DFT results

At the PBEsol level, Ba2Zn3As2O2 [I4/mmm] (+3% biaxial strain in the (100) plane, other dimensions held) shows a mean nearest-neighbour distance of 2.443 Å, a shortest bond length from O to its first coordination sphere of 2.075 Å and a maximum first-shell bond length around oxygen of 2.137 Å. At the r²SCAN level, LaPt₅ [P6/mmm, No. 191] (+5.4% shear strain between [1-100] and [11-20]) shows a mean nearest-neighbour distance of 2.738 Å, a shortest bond length from Pt to its first coordination sphere of 2.648 Å and a maximum first-shell bond length around platinum of 2.775 Å. According to PBEsol, CsBr [Fm-3m] (on the lattice of CsCl) has a mean nearest-neighbour distance of 3.444 Å and a mean distance between the bromine site and the 6 closest atoms of 3.444 Å. At the PBEsol level, a sheet of ReSTe shows a mean nearest-neighbour distance of 2.497 Å, a thickness t measured between outermost atomic centres of 3.550 Å, a lattice constant a of 3.196 Å and a mean distance between the rhenium site and the 6 closest atoms of 2.571 Å. According to PBEsol, CrMoN₂ [R3̄m, No. 166] (on the lattice of CrNbN2) has a mean nearest-neighbour distance of 2.088 Å and a mean distance between the molybdenum site and the 6 closest atoms of 2.170 Å. According to PBEsol, ordered AlP₀.₂₅Sb₀.₇₅ [Cm, No. 8] (on the lattice of Ga4PSb3) has a mean nearest-neighbour distance of 2.510 Å and a mean distance between the aluminum site and the 4 closest atoms of 2.579 Å. At the PBEsol level, a two-dimensional crystal of NbMoSe₄ (-0.8% biaxial strain in its plane) shows a mean nearest-neighbour distance of 2.534 Å, a thickness t measured between outermost atomic centres of 3.398 Å, a shortest bond length from Mo to its first coordination sphere of 2.526 Å and a maximum first-shell bond length around molybdenum of 2.535 Å. According to PBE+D3(BJ), ordered MoSe₁.₇₅Te₀.₂₅ [Pm, No. 6] (+4.5% biaxial strain in the (001) plane, other dimensions held) has a mean nearest-neighbour distance of 2.575 Å, a shortest bond length from Se to its first coordination sphere of 2.551 Å and a maximum first-shell bond length around selenium of 2.569 Å.